First-principles data

According to DFT (r2SCAN), a Si dangling bond (backed by two O and one Si) near the interface of SiO2 on Si(111) (1.4 Å into the amorphous SiO2 from interface 1, total charge -1, reaction: Si-H + H in a bond of the channel → bare Si + H2) (remark: one path at one site in one model; the bonds that change differ from those named; a lower spin state wasn't relaxed; the same calculation in HSE06 missed its lab check) has an energy of the transition state relative to the neutral dangling bond alone, H2 in the gas and an electron at the conduction edge of Si of 0.91 eV.
At the all-electron r2SCAN ΔSCF on r2SCAN+rVV10 geometries level, an I atom (bonded to Ti; one of 4 alike) of gaseous titanium tetraiodide (TiI4) (isolated molecule) shows an I 3d5/2 binding energy minus that of I bonded to H in gaseous HI of -1.31 eV.
According to DFT (PBEsol), the band of the Hf-O stretch of OH bonded to Hf and In (one mode per cell) at the reacting site after the step Hf-O-H* + InMe3 → Hf-O-InMe2* + CH4 (earlier: HfCl4 binds at O-H and loses Cl as HCl, then H2O replaces the grafted group's Cl with OH, releasing HCl (three times)) on α-cristobalite SiO2(101) slab bearing 4.9 single silanols (≡Si-OH) per square nanometer of surface (1.6 nm² cell) (remark: not checked against measurements; noisy force constants; the product may have lower forms) has an infrared intensity I⊥ (per cell, field perpendicular to the surface plane) of 18 km/mol.
At the PBEsol on HSE06 geometries level, interstitial H (charge -1; 0.1 Å into the amorphous Si4O5N2 from the interface; nearest its centre are H at 0.0 Å, Si at 1.5 Å and O at 2.4 Å) in a stack of Si4O5N2 film on the Si(001) substrate (remark: atoms' shifts narrowly missed their lab check; one small model of the interface) shows an initial-state O 1s core-electron binding energy shift (ΔCEBE) induced by the defect on one atom lying 3.1 Å from its centre, the lower in value of 2 classes at that radius of -0.41 eV, an initial-state contribution to the defect-induced O 1s binding-energy shift ΔEB of an individual atom 3.1 Å from the defect center (algebraically higher of 2 distinct shifts at that distance) of -0.32 eV, an initial-state Si 2p core-electron binding energy shift (ΔCEBE) induced by the defect on one atom lying 3.1 Å from its centre, the lower in value of 2 classes at that radius of -0.67 eV, an initial-state contribution to the defect-induced Si 2p binding-energy shift ΔEB of an individual atom 3.1 Å from the defect center (algebraically higher of 2 distinct shifts at that distance) of -0.22 eV, an initial-state O 1s core-electron binding energy shift (ΔCEBE) induced by the defect on one atom lying 3.2 Å from its centre, the lower in value of 2 classes at that radius of -0.44 eV and an initial-state contribution to the defect-induced O 1s binding-energy shift ΔEB of an individual atom 3.2 Å from the defect center (algebraically higher of 2 distinct shifts at that distance) of -0.27 eV.
At the r2SCAN with half a core hole level, a hydroxyl's O at interstitial H (charge +1) in a-InGaZnO4 at a low density of 4.75 g/cm³ (remark: such values missed their lab check; a learned potential made the glass; some sites aren't minima in HSE06; some sites include a lasting rearrangement of the glass) shows a shift in the centre of gravity of the O K-edge absorption with respect to the same atom in the absence of the defect, mean across 33 sites of 1.39 eV, a shift in the centre of gravity of the O K-edge absorption with respect to the same atom in the absence of the defect, minimum across 33 sites of 1.00 eV, a shift in the centre of gravity of the O K-edge absorption with respect to the same atom in the absence of the defect, maximum across 33 sites of 2.06 eV, a spread (1 s.d.) of the shift in the centre of gravity of the O K-edge absorption among 33 sites of 0.23 eV, a change in centroid energy of an atom's O K-edge absorption on introducing the defect, averaged over the 4 sites with a first coordination shell of 1 Ga and 1 Zn of 1.30 eV and a shift of the O K-edge absorption centroid relative to the same atom without the defect, mean over the 4 sites bonded to 2 In of 1.53 eV.
At the LAK on r2SCAN geometries level, an In atom (bonded to 5 O and 1 H; to 6 O without the defect; 2.10 Å from the defect) at an O vacancy holding one H (charge +1; as H on metal; the missing O was bonded to 2 In and 1 Ga; nearest metals Ga at 1.7 Å, In at 2.1 Å, In at 2.3 Å, Ga at 3.4 Å and Ga at 3.5 Å) in a-InGaO (In:Ga = 1:2) (remark: such values missed their lab check, which had only other elements; a learned potential made the glass) shows a QCC C_Q for In-115 of 154 MHz.
At the r2SCAN+rVV10 level, a free-standing 6-cation-layer (100) slab of body-centred tetragonal P42/mnm ZnO (indexed on a 5.5 × 5.5 × 3.3 Å cell, 2×1 cell, with 2 H2O taken up on each face per 36 Å² cell) (remark: not checked against measurements) shows an ECN of cation layer 1 from each surface, averaged over the two sides of 3.9, an ECN of cation layer 2 from each surface, averaged over the two sides of 4.0 and an ECN of cation layer 3 from each surface, averaged over the two sides of 4.0.
At the DD-PBE0 on HSE06 geometries level, W on the Ge site (W_{Ge}) in rutile germanium dioxide (charge +1, spin 1/2, about D2h symmetry, nucleus: W with 6 O at 1.92 to 1.94 Å, part of the defect and with the most spin) (remark: transition-metal guests' couplings missed their lab check; the orbital term is left out, and may be large; the isotropic part lacks core polarization) shows a dipolar hyperfine constant T(¹⁸³W) (A∥ = A_iso + 2T) of -33.9 MHz.
According to r2SCAN+rVV10//rev-vdW-DF2, the reaction Rh(EtCp)(cod)* → Rh(cyclo[C(CHCH3)CHCHCHCH])(cod)* + H* on Rh(111) precovered with 5.7 NH per nm² (1.57 nm² cell, cod: 1,5-cyclooctadiene) (remark: the same calculation in rev-vdW-DF2 missed its lab check on clean surfaces' barriers; the slab's lower magnetic state isn't used) has an intrinsic activation energy of the surface step, from the adsorbed reactant of 0.99 eV.
At the DFT (r2SCAN) level, the recoil ejection of O from the surface of O-modified Ru(0001) (1.3 O nm⁻² added to the bare surface) (kick along the outward normal to the O atom, which has 3 O-Ru bonds to the surface and is outermost, 0.76 nm² cell at 0 K) shows a mean O–Ru anchoring bond length, pre-kick of 1.99 Å, a Bader charge on the kicked O atom before the kick of -0.86 e and a mean Bader charge ⟨q_Ru⟩ of its bonding partners before the recoil of 0.22 e.
At the HSE06//r2SCAN+rVV10 level, the reaction HCl(g) → HCl(surface, split or whole) on 4H-SiC(0001) terminated by one H per top-layer Si atom, after adsorption of 6.1 HCl nm⁻² (0.98 nm² cell) (remark: r2SCAN+rVV10 missed its lab check on metals; a rebuilt layer, which a real surface needn't reach; on the hexagonally stacked one of this polytype's two terraces) shows a mean reaction energy between zero coverage and this coverage of -0.43 eV and a mean ΔE_rxn from 4.1 nm⁻² up to this coverage of -0.40 eV.
At the r2SCAN molecular dynamics level, one impact of a neutral 25 eV Xe atom on surface-fluorinated monoclinic HfO2(-111) (F areal density 18.3 nm⁻²) (incident along the normal, on a line that passes 1.14 Å from F 1.0 Å above the top and 1.30 Å from Hf 0.5 Å below the top, slab at 0 K, depths below the host's highest atom, negative above it) (remark: the total energy wasn't well conserved; one trajectory, not a mean) shows a slab kinetic energy at 1.3 fs of 0.00 eV, a slab kinetic energy at 11.6 fs of 0.00 eV, a slab kinetic energy at 22.3 fs of 0.04 eV, a slab kinetic energy at 33.1 fs of 0.89 eV, a slab kinetic energy at 47.1 fs of 2.72 eV and a slab kinetic energy at 63.2 fs of 6.54 eV.
According to rev-vdW-DF2, solid Ti2(C7H17N2O)2(OiPr)6 (C7H17N2O has SMILES CN(C)CC([O-])CN(C)C) (molecular crystal, space group C2/c, 4 formula units per primitive cell, hypothetical packing copied from the Zr analogue, an ordered model of a disordered crystal) has a mean bond length ⟨d(Ti–O)⟩ of 1.980 Å, a mean bond length ⟨d(Ti–N)⟩ of 2.934 Å, a mean bridged Ti-Ti distance of 3.029 Å, a shortest non-bonded N...H distance between molecules of 2.37 Å, a shortest non-bonded C...H distance between molecules of 2.68 Å and a minimum intermolecular H–H distance of 2.21 Å.
According to ωB97M-V//r2SCAN+rVV10, the reaction AlCl3* + CO(g) → AlCl3(CO)* at a top Al atom (originally bonded to 3 O) on uncovered amorphous Al2O3 surface (1.11 nm² cell) (remark: not checked against measurements; a state may be metastable; one patch of a glass that a learned potential made) has a reaction energy of ligand uptake of -0.08 eV.
According to RPBE ΔSCF on r2SCAN+rVV10 geometries, an F atom (bonded to C; one of 6 alike) of intact adsorbed hexafluoroacetylacetone (enol) on clean Al(111) surface (coverage 0.91 per nm²) (remark: not checked against measurements; the hole is probably overscreened in this small cell) has a core-level F 1s binding-energy shift (relative to F bonded to C in gaseous Hhfac, a mean over 6 such atoms, after adding the adsorbate-free surface's work function) of -2.05 eV.
According to DFT (r2SCAN), B diffusion in bulk Cu (remark: this method missed its lab check) has a ΔE_sub of B relative to the most stable B state there of 0.14 eV and an interstitial B energy relative to the most stable B site there of 0.00 eV.
At the r2SCAN+rVV10 level, the removal of one surface atom as NbF2(g) on initially bare NbN(100) after substitution of 5.2 N per nm², each by 3 F (0.78 nm² cell) (remark: not checked against measurements; a rebuilt layer, which a real surface needn't reach; an upper bound; the slab may be too thin) shows a lowest-energy removal cost among the sites examined, any ligands taken off the surface of 5.30 eV.
At the r2SCAN+rVV10 level, the etch step *OH + *OH → *O + H2O(g) (H2O forming from OH and a neighbouring OH; once the site has reacted with 2 HBr) on clean anatase TiO2(101) surface (1.16 nm² cell) (remark: not checked against measurements; the initial surface may have a lower form) shows a ΔE for the reaction giving separated products of 1.32 eV and a reaction energy, products adsorbed (before desorption) of 0.51 eV.
At the DD-r2SCAN level, a Be vacancy (V_{Be}) in wurtzite beryllium oxide [P63mc] (net spin 1 μB at charge -1 and 0 μB at charge -2) shows a ΔQ (-1/-2) of 0.94 amu^½ Å and a peak atomic displacement for the -1/-2 charge-state pair of 0.14 Å.
According to DFT (r2SCAN), an O atom (bonded to 1 Ga and 3 Zn at 1.86 to 2.11 Å) in a-GaZnO (Ga:Zn = 2:1) (defect-free, quenched sample 5) (remark: such values missed their lab check; a learned potential made the glass) has an electric quadrupole coupling constant C_Q of the O-17 nucleus of -2.21 MHz and a quadrupole asymmetry parameter η of 0.70.
At the rev-vdW-DF2 level, CH3C(CH2)NC(CH2)NC(CH3)CH3 adsorbed on Al/Cu-terminated η2-CuAl(001) (axes b < c < a) shows a minimum adsorbate–surface C–Al distance of 2.10 Å, a minimum adsorbate–surface N–Al distance of 1.97 Å, a minimum adsorbate–surface C–Cu distance of 2.20 Å, a max. C-C bond length (adsorbate) of 1.55 Å and a longest C-N bond length in the adsorbate of 1.48 Å.
According to PBEsol ΔSCF on HSE06 geometries, an O atom (bonded to 3 Hf at 2.05 to 2.30 Å; 2.6 Å from the defect's centre; 1.7 Å into the amorphous HfO2 from the interface) at an O vacancy (charge +2; 1.1 Å into the amorphous HfO2 from the interface) in a stack of amorphous InGa3Zn2O8 with an amorphous HfO2 overlayer (remark: atoms' shifts narrowly missed their lab check; one small model of the interface; includes a wider rearrangement of the stack) has a defect-induced shift in the O 1s binding energy of the same atom of 0.58 eV, an initial-state contribution to the O 1s core-level shift relative to the same atom without the defect of 0.61 eV and a core-hole screening contribution to the O 1s shift with respect to the same atom in the absence of the defect of -0.03 eV.
According to r2SCAN with half a core hole, an O atom (neighbours Ga at 1.86 Å (which has 4 O), Ga at 1.94 Å (5 O), Zn at 2.05 Å (5 O), In at 2.36 Å (6 O); 2.26 Å from the defect) at an O vacancy (charge +2; the missing O was bonded to 1 In, 2 Ga and 1 Zn; nearest metals In at 2.3 Å, Ga at 2.3 Å, Ga at 2.4 Å, Zn at 2.9 Å and Ga at 3.0 Å) in amorphous In-Ga-Zn-O (In:Ga:Zn = 3:2:1) (remark: such values missed their lab check; a learned potential made the glass) has an oxygen K-edge absorption threshold shift ΔE relative to the same atom in the absence of the defect of -0.57 eV and an E_centroid(with defect) − E_centroid(without defect) for the same atom's O K-edge absorption of -0.08 eV.
At the r2SCAN+rVV10 level, Al0.67Sc0.33N (wurtzite), Zn content 8.33% and Hf content 8.33% of cation sites (stress-free, one quasi-random Al24Sc16Hf4Zn4N48 cell, lowest unconstrained path found for polarization reversal in 48 formula units) (remark: not checked against measurements) shows a barrier height for polarization switching of 38.4 meV per formula unit.